DFT results

- Pca2₁ HfO2 with an uncompensated oxygen-vacancy concentration of 1.56% of the O sublattice, (001) film at +2% biaxial strain, Hf32O63 cell: r2SCAN+rVV10 average dynamical charge of Hf, Born (transverse) 5.16 e, average dynamical charge of O, Born (transverse) -2.62 e